DFT results

Te-substituted anatase TiO₂ (3 Te on Ti sites per 8 formula units), one special quasirandom structure, stress-free, space group P1, axes of the ideal anatase cell ordered a ≤ b
functional: DFT-LDA
remark: the same calculation in r2SCAN+rVV10 missed its lab check; the anatase cell is partly reconstructed; the cell is polar, so this may be a frozen ferroelectric's response
soft phonon frequency for polarization along a: 362 cm⁻¹

perovskite BaTiO₃ with 1 La and 1 K co-substituted on the Ba site in 8 formula units, most favorable arrangement found, cell and ions relaxed, space group Cm (No. 8), referred to pseudo-cubic axes a ≤ b ≤ c
functional: DFT (PBEsol)
remark: the same calculation in r2SCAN+rVV10 missed its lab check; the cell is polar, so this may be a frozen ferroelectric's response
soft phonon frequency for polarization along a: 148 cm⁻¹
ω_soft (E ∥ b): 148 cm⁻¹
frequency of the soft mode polarized along c: 75 cm⁻¹
soft-mode fraction of the ionic dielectric constant along a: 0.18
soft-mode share of the b-axis lattice permittivity: 0.18
proportion of the ionic dielectric response along c arising from the soft phonon: 0.19

(La, Li) co-doped BaZrO₃ perovskite (1 La and 1 Li on Ba sites per 8 f.u.), unstressed, most stable arrangement identified, Pm space group, pseudo-cubic notation with a ≤ b ≤ c
functional: DFT-LDA
remark: the same calculation in r2SCAN+rVV10 missed its lab check; the cell is polar, so this may be a frozen ferroelectric's response
soft phonon frequency for polarization along a: 53 cm⁻¹
ω_soft (E ∥ b): 50 cm⁻¹
frequency of the soft mode polarized along c: 50 cm⁻¹
soft-mode fraction of the ionic dielectric constant along a: 0.28
soft-mode share of the b-axis lattice permittivity: 0.13
proportion of the ionic dielectric response along c arising from the soft phonon: 0.38

perovskite-phase SrTiO₃ with Ba occupying 2 of the Sr sites and Hf occupying 2 of the Ti sites in 8 formula units, 1 SQS, stress = 0, SG Cc, pseudocubic a ≤ b ≤ c
functional: DFT (PBEsol)
remark: the same calculation in r2SCAN+rVV10 missed its lab check; the cell is polar, so this may be a frozen ferroelectric's response; omits the quantum motion that keeps real SrTiO3 non-polar
soft phonon frequency for polarization along a: 173 cm⁻¹
ω_soft (E ∥ b): 173 cm⁻¹
frequency of the soft mode polarized along c: 81 cm⁻¹
soft-mode fraction of the ionic dielectric constant along a: 0.14
soft-mode share of the b-axis lattice permittivity: 0.14
proportion of the ionic dielectric response along c arising from the soft phonon: 0.11

perovskite-phase SrTiO₃ with Ca occupying 1 of the Sr sites and Zr occupying 1 of the Ti sites in 8 formula units, single stress-free SQS cell, P1, axes a_pc ≤ b_pc ≤ c_pc
functional: r2SCAN+rVV10
remark: this method missed its lab check; the perovskite cell's tilts and polarity may come from its cation order; the cell is polar, so this may be a frozen ferroelectric's response; omits the quantum motion that keeps real SrTiO3 non-polar
soft phonon frequency for polarization along a: 131 cm⁻¹
ω_soft (E ∥ b): 86 cm⁻¹
frequency of the soft mode polarized along c: 71 cm⁻¹
soft-mode fraction of the ionic dielectric constant along a: 0.13
soft-mode share of the b-axis lattice permittivity: 0.22
proportion of the ionic dielectric response along c arising from the soft phonon: 0.11

Be-doped rock-salt CaO (1 Be replacing Ca in 16 formula units), stress-free R3m crystal, a ≤ b ≤ c along the pseudocubic cell edges
functional: DFT (PBEsol)
remark: the same calculation in r2SCAN+rVV10 missed its lab check
soft phonon frequency for polarization along a: 261 cm⁻¹
ω_soft (E ∥ b): 261 cm⁻¹
frequency of the soft mode polarized along c: 261 cm⁻¹
soft-mode fraction of the ionic dielectric constant along a: 0.19
soft-mode share of the b-axis lattice permittivity: 0.19
proportion of the ionic dielectric response along c arising from the soft phonon: 0.19

perovskite-phase SrZrO₃ with Y occupying 1 of the Zr sites and F occupying 1 of the O sites in 8 formula units, lowest-energy config. found, stress = 0, SG P1, pseudocubic a ≤ b ≤ c
functional: DFT (PBEsol)
remark: the same calculation in r2SCAN+rVV10 missed its lab check; the cell is polar, so this may be a frozen ferroelectric's response
soft phonon frequency for polarization along a: 113 cm⁻¹
ω_soft (E ∥ b): 148 cm⁻¹
frequency of the soft mode polarized along c: 143 cm⁻¹
soft-mode fraction of the ionic dielectric constant along a: 0.15
soft-mode share of the b-axis lattice permittivity: 0.10
proportion of the ionic dielectric response along c arising from the soft phonon: 0.10

perovskite-phase BaTiO₃ with Sr occupying 4 of the Ba sites and Hf occupying 4 of the Ti sites in 8 formula units, single stress-free SQS cell, P1, axes a_pc ≤ b_pc ≤ c_pc
functional: DFT-LDA
remark: the same calculation in r2SCAN+rVV10 missed its lab check; the cell is polar, so this may be a frozen ferroelectric's response
soft phonon frequency for polarization along a: 161 cm⁻¹
ω_soft (E ∥ b): 69 cm⁻¹
frequency of the soft mode polarized along c: 160 cm⁻¹
soft-mode fraction of the ionic dielectric constant along a: 0.18
soft-mode share of the b-axis lattice permittivity: 0.30
proportion of the ionic dielectric response along c arising from the soft phonon: 0.13

SrTiO₃ (perovskite, 8 f.u. cell, 4 Ba in place of Sr), one quasi-random cell, (111) film at -2% biaxial strain, space group Cc, pseudocubic axes a ≤ b ≤ c
functional: r2SCAN+rVV10
remark: this method missed its lab check; functionals disagree on whether it's polar; for one orientation of the dopants; the cell is polar, so this may be a frozen ferroelectric's response; r2SCAN+rVV10 missed a lab check of how strain shifts anatase's soft mode; omits the quantum motion that keeps real SrTiO3 non-polar
soft phonon frequency for polarization along a: 135 cm⁻¹
ω_soft (E ∥ b): 135 cm⁻¹
frequency of the soft mode polarized along c: 100 cm⁻¹
soft-mode fraction of the ionic dielectric constant along a: 0.13
soft-mode share of the b-axis lattice permittivity: 0.13
proportion of the ionic dielectric response along c arising from the soft phonon: 0.18

anatase TiO2 with 1 In for Ti and 1 Ta for Ti in 16 formula units, lowest arrangement found, stress-free, space group Pm, the ideal anatase cell's axes a ≤ b
functional: r2SCAN+rVV10
remark: this method missed its lab check; functionals disagree on whether it's polar
soft phonon frequency for polarization along a: 47 cm⁻¹
ω_soft (E ∥ b): 102 cm⁻¹
frequency of the soft mode polarized along c: 313 cm⁻¹
soft-mode fraction of the ionic dielectric constant along a: 0.22
soft-mode share of the b-axis lattice permittivity: 0.12
proportion of the ionic dielectric response along c arising from the soft phonon: 0.17